a Si vacancy near the interface of SiO2 on 4H-SiC(11-20) (3.8 Å into the 4H-SiC from interface 2, at a site bonded to 4 C, Fermi level at the VBM of 4H-SiC, against Si) was studied in HISS (remark: one site in one model; the defect moves or rebonds away from this site; not checked against measurements), where its formation energy (q = +2) equals 4.23 eV, its formation energy (q = +1) equals 5.66 eV and its formation energy (q = 0) equals 8.01 eV.

a SiH3 surface species on NiSi(010) with Ni and Si in the outermost layer (axis lengths b < a < c) was studied in r2SCAN+rVV10//rev-vdW-DF2 (remark: the same calculation in rev-vdW-DF2 missed its lab check; a pose with a barely broken bond is lower; some starts fell apart, so it may be short-lived), where its E_f (vs. SiH4(g), H2(g)) equals -1.03 eV.

Within rev-vdW-DF2, Mo((CH3)3CN)2N adsorbed on Mo/N-terminated β-Mo2N(001) (remark: this method missed its lab check; the program warned about an electronic state) is found to have a formation energy referenced to solid Mo and gas-phase CH4, NH3 and H2 of 3.47 eV.

Rh(cyclo[CH2CHCHCHCHCH])(MeCp) adsorbed on Rh(111) was studied in RPBE//rev-vdW-DF2 (remark: the same calculation in rev-vdW-DF2 missed its lab check), where its formation energy relative to Rh(s), CH4(g) and H2(g) equals 14.57 eV.

one added water molecule (whole or as two hydroxyls) in amorphous In-Zn oxide (In:Zn = 1:2) (at a site beside a void where it rests at charge 0 as two hydroxyls, with O bonded to Zn at 1.96 Å, Zn at 1.99 Å, In at 2.21 Å, and O bonded to Zn at 1.95 Å, Zn at 2.11 Å, Fermi level at the conduction band minimum, against water vapour) was studied in HSE06 (relaxed in HSE06) (remark: a learned potential made the glass; not checked against measurements, and a related check on crystals missed; without dispersion; one site in one model), where its defect formation energy, q = 0 equals -0.66 eV.

Within r2SCAN+rVV10//rev-vdW-DF2, CH3CCC adsorbed on Co/Si-terminated CoSi2(110) (remark: the same calculation in rev-vdW-DF2 missed its lab check) is found to have an E_f (vs. CH4(g), H2(g)) of 5.26 eV.

SiCl2N(CH3)2(ads) on TaSi2(10-12) with Si termination was studied in optB88-vdW//rev-vdW-DF2 (remark: the same calculation in rev-vdW-DF2 missed its lab check), where its formation energy referenced to gas-phase CH4, NH3, SiH4, HCl and H2 equals -1.98 eV.

Within HSE06 hybrid DFT, N on O's site in amorphous In-Ga oxide (In:Ga = 1:5) (at an O site originally bonded to Ga at 1.82 Å, Ga at 1.85 Å, In at 2.13 Å, Fermi level at the conduction band minimum, against ½N2 and ½O2) (remark: a learned potential made the glass; not checked against measurements, and a related check on crystals missed; a single hole may be bound too weakly; one site in one model) is found to have a defect formation energy, q = 0 of 4.68 eV.

Ta(N(CH3)2)5(NH) adsorbed on N-terminated ε-TaN(10-11) was studied in optB88-vdW//rev-vdW-DF2 (remark: the same calculation in rev-vdW-DF2 missed its lab check), where its formation energy referenced to solid Ta and gas-phase CH4, NH3 and H2 equals 4.16 eV.

Within r2SCAN+rVV10//rev-vdW-DF2, CH3CHOH on the (110) surface of molybdenum precovered with 5.3 bromine atoms per nm² (cell cross-section 1.12 nm^2) (remark: the same calculation in rev-vdW-DF2 missed its lab check on clean surfaces; the layer rearranges into a higher form than its reference, and a lower one may exist) is found to have a formation energy referenced to gas-phase CH4, H2O and H2 of 1.69 eV and a change in adsorption energy relative to the clean surface (positive = weaker binding) of 0.66 eV.

Within HSE06 (relaxed in HSE06), F on O's site in amorphous In-Ga-Zn oxide (In:Ga:Zn = 4:2:3) (mean over sites, Fermi level at the conduction band minimum, against ½F2 and ½O2) (remark: a learned potential made the glass; not checked against measurements) is found to have a defect formation energy, q = +1 of -0.95 eV.

Within HISS, V_O near the a-Al2O3/a-InGaZn4O7 interface (site in the amorphous Al2O3 film, 5.2 Å off interface 1, CN = 3 (Al), electron chemical potential at the a-InGaZn4O7 VBM, with respect to O2 molecules) (remark: one site in one model; a nearby site is lower; a lower state of another sort isn't counted; includes a wider rearrangement of the stack; not converged with the cell's size; a lower structure may be missing; not checked against measurements) is found to have a formation energy (q = +2) of -2.38 eV.

a peroxide-type STH defect (q = +2) in a-InGaZnO (In/Ga/Zn = 1/3/2) (on atoms within a few Å of an O site at the top of the valence band, originally bonded to Ga at 1.91 Å, Zn at 1.94 Å, In at 2.02 Å, Fermi level at the conduction band minimum, against the perfect film) was studied in DD-PBE0 (remark: a learned potential made the glass; not checked against measurements, and a related check on crystals missed; one site in one model), where its defect formation energy, q = +2 equals 5.66 eV.

Within DD-PBE0, a substitutional fluorine impurity (F_O) in amorphous In-Ga-Zn-O of composition In:Ga:Zn = 1:2:1 (site mean, EF set to the CBM, μ values = ½E(F2) and ½E(O2)) (remark: a learned potential made the glass; not checked against measurements; some of its traps are shallow in r2SCAN, and may ionise in a larger cell) is found to have a defect formation energy, q = -1 of -0.12 eV.

Within HSE06 hybrid DFT, an N vacancy near the interface of SiO2 on GaN(1-100) (1.8 Å into the GaN from interface 2, at a site bonded to 4 Ga, Fermi level at the VBM of GaN, against N2 molecules) (remark: one site in one model; the defect moves or rebonds away from this site; a charge may be bound only by the small cell; not checked against measurements) is found to have a formation energy (q = +2) of -1.11 eV.

SiFI bound to the silicon-terminated (10-11) face of hexagonal-phase MoSi2 was studied in r2SCAN+rVV10//rev-vdW-DF2 (remark: the same calculation in rev-vdW-DF2 missed its lab check; the surface itself rearranges), where its formation energy with HF(g), SiH4(g), HI(g) and H2(g) as reference species equals -3.09 eV.